Computed values

AgCsS₃ (space group C2/c, monoclinic) was studied in HSE06, where its average distance between Cs and its 20 nearest neighbours equals 4.132 Å.